crystal  space group  theory  result
V2Co3Ni3  Pmmm  r2SCAN  free-carrier plasma energy without interband screening 3.30 eV; minimum principal-axis bare plasma energy ħω_p,min 2.95 eV; lowest plasmon excitation energy 11.30 eV; LSPR quality factor −ε′/ε″ (λ = 633 nm) 0.14; total solar absorptance of an opaque surface 33 %; T_vis of a 10 nm film 9 %
Pt3Zn2Al  P-3m1  r2SCAN  free-carrier plasma energy without interband screening 7.50 eV; minimum principal-axis bare plasma energy ħω_p,min 7.31 eV; lowest plasmon excitation energy 19.46 eV; LSPR quality factor −ε′/ε″ (λ = 633 nm) 0.91; total solar absorptance of an opaque surface 29 %; T_vis of a 10 nm film 45 %
Ba3Ga2Al3  P6_3/mmc, no. 194  r2SCAN  free-carrier plasma energy without interband screening 2.61 eV; minimum principal-axis bare plasma energy ħω_p,min 2.35 eV; lowest plasmon excitation energy 10.52 eV; total solar absorptance of an opaque surface 47 %; T_vis of a 10 nm film 23 %; hyperbolic bandwidth 0.00 eV
La4Al  I4/m, no. 87  r2SCAN  free-carrier plasma energy without interband screening 3.62 eV; minimum principal-axis bare plasma energy ħω_p,min 3.27 eV; lowest plasmon excitation energy 10.39 eV; LSPR quality factor −ε′/ε″ (λ = 633 nm) 0.56; total solar absorptance of an opaque surface 29 %; T_vis of a 10 nm film 17 %
Zr6CuSe2  P-62m, no. 189  r2SCAN  free-carrier plasma energy without interband screening 2.28 eV; minimum principal-axis bare plasma energy ħω_p,min 1.52 eV; lowest plasmon excitation energy 18.38 eV; total solar absorptance of an opaque surface 42 %; T_vis of a 10 nm film 21 %; hyperbolic bandwidth 0.00 eV
CrRhAl5  P4/mmm, no. 123  r2SCAN  free-carrier plasma energy without interband screening 5.02 eV; minimum principal-axis bare plasma energy ħω_p,min 4.05 eV; lowest plasmon excitation energy 17.18 eV; total solar absorptance of an opaque surface 43 %; T_vis of a 10 nm film 24 %; hyperbolic bandwidth 0.00 eV
ZnGa2Al4  R-3m, no. 166  r2SCAN  free-carrier plasma energy without interband screening 10.78 eV; lowest plasmon excitation energy 14.89 eV; LSPR quality factor −ε′/ε″ (λ = 633 nm) 2.2; total solar absorptance of an opaque surface 9 %; T_vis of a 10 nm film 8 %; hyperbolic bandwidth 0.00 eV
La2Zn4GaAl3  P-4m2  r2SCAN  free-carrier plasma energy without interband screening 4.81 eV; minimum principal-axis bare plasma energy ħω_p,min 4.10 eV; lowest plasmon excitation energy 13.26 eV; LSPR quality factor −ε′/ε″ (λ = 633 nm) 0.01; total solar absorptance of an opaque surface 40 %; T_vis of a 10 nm film 18 %
TiNbC  R-3m, no. 166  r2SCAN  free-carrier plasma energy without interband screening 3.45 eV; minimum principal-axis bare plasma energy ħω_p,min 2.89 eV; lowest plasmon excitation energy 9.40 eV; total solar absorptance of an opaque surface 46 %; T_vis of a 10 nm film 26 %; hyperbolic bandwidth 0.00 eV
Zr4AlPN2  P-6m2  r2SCAN  free-carrier plasma energy without interband screening 2.90 eV; minimum principal-axis bare plasma energy ħω_p,min 2.68 eV; lowest plasmon excitation energy 16.03 eV; total solar absorptance of an opaque surface 44 %; T_vis of a 10 nm film 21 %; hyperbolic bandwidth 0.00 eV
Ca6Zn16N  Im-3m, no. 229  r2SCAN  free-carrier plasma energy without interband screening 3.68 eV; lowest plasmon excitation energy 11.65 eV; LSPR quality factor −ε′/ε″ (λ = 633 nm) 0.62; total solar absorptance of an opaque surface 31 %; T_vis of a 10 nm film 20 %; avg. Im ε_inter for λ from 800 to 2500 nm 49
TiV  P4/nmm, no. 129  r2SCAN  free-carrier plasma energy without interband screening 3.87 eV; lowest plasmon excitation energy 9.20 eV; total solar absorptance of an opaque surface 43 %; T_vis of a 10 nm film 24 %; avg. Im ε_inter for λ from 800 to 2500 nm 34
Rh3SiB  P21/m  r2SCAN  free-carrier plasma energy without interband screening 2.83 eV; minimum principal-axis bare plasma energy ħω_p,min 2.59 eV; lowest plasmon excitation energy 21.76 eV; total solar absorptance of an opaque surface 45 %; T_vis of a 10 nm film 28 %; hyperbolic bandwidth 0.00 eV
Pd6Zn2B  Fm-3m, no. 225  r2SCAN  free-carrier plasma energy without interband screening 4.50 eV; LSPR quality factor −ε′/ε″ (λ = 633 nm) 0.48; total solar absorptance of an opaque surface 36 %; T_vis of a 10 nm film 22 %; avg. Im ε_inter for λ from 800 to 2500 nm 34
La8Ag2Al  C2/m  r2SCAN  free-carrier plasma energy without interband screening 2.56 eV; minimum principal-axis bare plasma energy ħω_p,min 2.27 eV; lowest plasmon excitation energy 10.78 eV; LSPR quality factor −ε′/ε″ (λ = 633 nm) 0.52; total solar absorptance of an opaque surface 33 %; T_vis of a 10 nm film 23 %
LaWC2  Pnma, no. 62  r2SCAN  free-carrier plasma energy without interband screening 2.80 eV; minimum principal-axis bare plasma energy ħω_p,min 2.49 eV; lowest plasmon excitation energy 13.85 eV; total solar absorptance of an opaque surface 53 %; T_vis of a 10 nm film 31 %; hyperbolic bandwidth 0.00 eV